Computed values

Q: What does r2SCAN+rVV10 give for cubic Cr4AgZnTe8 in F-43m (remark: doubtful: it includes the strain energy of another functional's geometry)?
A: The ΔEf is -0.42 eV/atom.